Calculated properties

Calculations on a Zn dopant on an Al site adjacent to a Ca dopant on an Al site in α-alumina (charge -1, spin 1/2, about C1 symmetry, nucleus: O with 2 Al at 1.84 to 1.90 Å, 1 Zn at 2.04 Å and 1 Ca at 2.12 Å, 2.2 Å from the atom with the most spin) with r²SCAN on HSE06 geometries (remark: in a test radical the isotropic part was over 25% off the all-electron value) yield an isotropic part of the ¹⁷O hyperfine tensor of -86.3 MHz and an anisotropic part b of the ¹⁷O hyperfine interaction (A∥ = a_iso + 2b) of -65.3 MHz.
Calculations on a W dopant on a Hf site adjacent to a C dopant on an O site in monoclinic hafnium oxide (charge +1, spin 1/2, on the O site with 4 Hf at a mean 2.20 Å, about C1 symmetry, nucleus: O with 3 Hf at 2.03 to 2.14 Å, 2.9 Å from the atom with the most spin) with DD-PBE0 on HSE06 geometries (remark: this charge is never the stable one) yield an isotropic part of the ¹⁷O hyperfine tensor of -6.89 MHz, an anisotropic part b of the ¹⁷O hyperfine interaction (A∥ = a_iso + 2b) of -3.54 MHz, a CQ(¹⁷O) of -0.60 MHz and a spin density integrated over the atom's Voronoi cell of 0.024 electrons.
With HSE, we obtain for a vanadium dopant on a Zr site in monoclinic zirconia in #14 (charge -2, spin 3/2, about C1 symmetry, nucleus: O with 2 Zr at 1.97 to 2.09 Å and 1 V at 2.05 Å, 2.05 Å from the atom with the most spin) an isotropic part of the ¹⁷O hyperfine tensor of 3.13 MHz, an anisotropic part b of the ¹⁷O hyperfine interaction (A∥ = a_iso + 2b) of -0.67 MHz, a CQ(¹⁷O) of 0.34 MHz, an asymmetry parameter η of 0.69, a spin density integrated over the atom's Voronoi cell of 0.038 electrons and a local s-channel spin population (PAW-sphere projection) of -0.001 electrons.
Calculations on a Mg dopant on a Hf site adjacent to a C dopant on an O site in ordered Hf0.5Zr0.5O2 in #7 (polar orthorhombic phase, Hf and Zr in alternate (001) planes, charge -1, spin 1/2, on the O site with 2 Hf and 1 Zr at a mean 2.11 Å, about C1 symmetry, nucleus: O with 2 Zr at 2.10 to 2.21 Å, 1 Mg at 2.17 Å and 1 Hf at 2.18 Å, 2.75 Å from the atom with the most spin) with PBEsol on HSE06 geometries yield an isotropic part of the ¹⁷O hyperfine tensor of -17.5 MHz, an anisotropic part b of the ¹⁷O hyperfine interaction (A∥ = a_iso + 2b) of -6.11 MHz, a CQ(¹⁷O) of 1.36 MHz and a spin density integrated over the atom's Voronoi cell of 0.045 electrons.
With HSE, we obtain for a Si vacancy adjacent to a S dopant on an O site in quartz (silica) in #154 (charge -1, spin 1/2, about C1 symmetry, nucleus: O with 1 Si at 1.58 Å, 2.22 Å from the atom with the most spin) (remark: this charge is never the stable one) an isotropic part of the ¹⁷O hyperfine tensor of -137 MHz, an anisotropic part b of the ¹⁷O hyperfine interaction (A∥ = a_iso + 2b) of -46.0 MHz, a CQ(¹⁷O) of -5.12 MHz, an asymmetry parameter η of 0.79, a spin density integrated over the atom's Voronoi cell of 0.287 electrons and a local s-channel spin population (PAW-sphere projection) of 0.018 electrons.
Calculations on a H interstitial defect adjacent to an Al dopant on a Si site in zirconium silicate in #141 (charge -1, spin 1/2, about C1 symmetry, nucleus: O with 1 Si at 1.60 Å and 2 Zr at 2.19 to 2.20 Å, 2.19 Å from the atom with the most spin) with DD-PBE0 on HSE06 geometries (remark: this charge is never the stable one) yield an isotropic part of the ¹⁷O hyperfine tensor of 5.21 MHz, an anisotropic part b of the ¹⁷O hyperfine interaction (A∥ = a_iso + 2b) of -2.18 MHz and a spin density integrated over the atom's Voronoi cell of 0.047 electrons.
Calculations on a Ca dopant on a Ga site adjacent to an Al dopant on a Ga site in monoclinic gallium oxide (charge 0, spin 1/2, on the Ga site with 6 O at a mean 2.00 Å and the Ga site with 6 O at a mean 2.00 Å, about C1 symmetry, nucleus: O with 3 Ga at 1.84 to 1.96 Å, 2.89 Å from the atom with the most spin) with PBEsol on HSE06 geometries yield an isotropic part of the ¹⁷O hyperfine tensor of -6.90 MHz, an anisotropic part b of the ¹⁷O hyperfine interaction (A∥ = a_iso + 2b) of -11.8 MHz, a CQ(¹⁷O) of 3.81 MHz and a spin density integrated over the atom's Voronoi cell of 0.075 electrons.